We ran DFT (r2SCAN) on SrWON$_2$ (space group P1, No. 1) and found that its elastic constant (C11) is 329 GPa, its elastic constant (C12) is 104 GPa, its elastic constant (C13) is 82.9 GPa, its elastic constant (C22) is 282 GPa, its elastic constant (C23) is 72.1 GPa and its elastic constant (C33) is 282 GPa.
When Ra2LuAmO6 (space group Fm-3m) is calculated with r2SCAN shifted to the HSE06 gap, the refractive index at long wavelengths is 2.14, the electronic permittivity is 4.58, the refractive index at 589 nm is 2.22, the Abbe number is 17, the onset of direct absorption at 1 per μm is 3.20 eV and the calculated onset above band gap is 0.14 eV.
We ran DFT (r2SCAN) on intermetallic BaMg$_3$Ag (space group P2$_1$/m, No. 11) and found that its bulk modulus is 30 GPa.
We ran r2SCAN+rVV10 on C4H3FN2O2 (space group P21/c) and found that its nearest neighbours (H–N) is 1.03 Å, its nearest neighbours (C–H) is 1.08 Å, its nearest neighbours (C–O) is 1.23 Å and its nearest neighbours (C–F) is 1.34 Å.
We ran DFT (r2SCAN) on intermetallic PtAu$_2$Zn (space group P4/mmm, No. 123) and found that its electrons per atom (filled shells, Pt 5d) is 9.3, its band centre from the Fermi level (filled shells, Pt 5d) is -2.94 eV, its electrons per atom (filled shells, Au 5d) is 9.7, its band centre from the Fermi level (filled shells, Au 5d) is -4.77 eV, its electrons per atom (filled shells, Zn 3d) is 10 and its band centre from the Fermi level (filled shells, Zn 3d) is -7.53 eV.
We ran DFT (r2SCAN) on intermetallic YMgNi$_2$Ga$_2$ (space group P$\bar{3}$m1, No. 164) and found that its field gradient Vzz (Y) is -3.76 ×10²¹ V/m², its field gradient's asymmetry (Y) is 0.00, its field gradient Vzz (Mg) is 0.67 ×10²¹ V/m², its field gradient's asymmetry (Mg) is 0.00, its quadrupole coupling size (Mg) is 3.22 MHz and its highest NQR line (Mg) is 0.965 MHz.
We ran DFT (r2SCAN) on intermetallic Zr$_2$Nb$_2$Rh (space group I4/mmm, No. 139) and found that its elastic constant (C11) is 223 GPa, its elastic constant (C12) is 116 GPa, its elastic constant (C13) is 114 GPa, its elastic constant (C33) is 237 GPa, its elastic constant (C44) is 46.2 GPa and its elastic constant (C66) is 39.9 GPa.
When Na2MnRh2S6 (space group C2/m) is calculated with DFT (r2SCAN), the nearest neighbours (Mn–S) is 2.36 Å, the nearest neighbours (Rh–S) is 2.38 Å and the nearest neighbours (Na–S) is 2.85 Å.
When intermetallic Pd$_{10}$Au$_{11}$Sn$_3$ (space group P4mm, No. 99) is calculated with DFT (r2SCAN), the states at the Fermi level per eV per atom of its element (Pd 4d) is 0.18, the states at the Fermi level per eV per atom of its element (Au 5d) is 0.065, the states at the Fermi level per eV per atom of its element (Sn 5s) is 0.066 and the states at the Fermi level per eV per atom of its element (Sn 5p) is 0.22.
We ran DFT (r2SCAN) on Zr4FeAg (space group P4/mcc) and found that its largest spin moment within a sphere is 1.08 μB.
We ran DFT (r2SCAN) on intermetallic MgAg$_2$Zn$_4$ (space group Cm, No. 8) and found that its volume is 16.0 Å³ per atom.
When Al2Si2O7 (space group C2/m) is calculated with DFT (r2SCAN), the nearest neighbours (Si–O) is 1.58 Å and the nearest neighbours (Al–O) is 1.87 Å.
We ran DFT (r2SCAN) on intermetallic ScRh$_6$Al$_5$ (space group Cmmm, No. 65) and found that its interband ε2 (0.5 eV) is 20, its interband ε2 (0.75 eV) is 26, its interband ε2 (1 eV) is 25, its interband ε2 (1.25 eV) is 24, its interband ε2 (1.5 eV) is 22 and its interband ε2 (2 eV) is 16.
We ran DFT (r2SCAN) on Ca2Ag3RuO6 (space group C2/m) and found that its electron mass (along a) is 1.7 m_e, its electron mass (along b) is 1.9 m_e and its electron mass (normal to the ab plane) is 4.5 m_e.
We ran r2SCAN+U on rubidium calcium vanadium fluoride (RbCaVF$_6$) (space group Imma, No. 74) and found that its energy of formation is -3.53 eV per atom.
When rubidium silver yttrium chloride (RbAgYCl$_6$) (space group C2, No. 5) is calculated with r2SCAN+rVV10, the hole mass (along b) is 3.0 m_e and the hole mass (along a) is 20 m_e.